compound	space group	system	functional	remark	vacuum work function [eV]
In3Sc2Sr	P4/mmm	(101)-oriented surface, 13.8 Å slab	DFT (r2SCAN)	-	3.4
AuNb4	C2/m	(100)-oriented surface, 20.2 Å slab	DFT (PBEsol)	-	3.6
GeMgTa	P4/nmm	(001)-oriented surface, 14.0 Å slab	HSE12s	-	4.0
In3La2Rh2	C2/m	(100)-oriented surface, 4.7 Å slab	r2SCAN+SOC	-	2.6
Cu8Pt2Rh	C2/m	(001)-oriented surface, 11.1 Å slab	hybrid DFT (HSE06)	-	4.5
BaPRu	P4/nmm	(100)-oriented surface, 8.1 Å slab	r2SCAN+rVV10	-	3.0
Mo2Ta2W	Fmm2	(010)-oriented surface, 9.1 Å slab	DFT (r2SCAN)	-	4.7
Al5PdY3	P-62m	(10-10)-oriented surface, 18.1 Å slab	hybrid DFT (HSE06)	-	3.4
PPtY	P-6m2	(11-20)-oriented surface, 10.2 Å slab	WC	-	4.1
Al4CoIrNi2	I4mm	(100)-oriented surface, 4.0 Å slab	DFT (r2SCAN)	-	4.9
Au5Ta	Amm2	(010)-oriented surface, 5.6 Å slab	hybrid DFT (HSE06)	doubtful: the cells may differ in a second way, such as a distortion that only some of them made, so their differences needn't come from the stated change	5.0
MoTa3	P2_1/m	(010)-oriented surface, 9.2 Å slab	hybrid DFT (HSE06)	-	4.9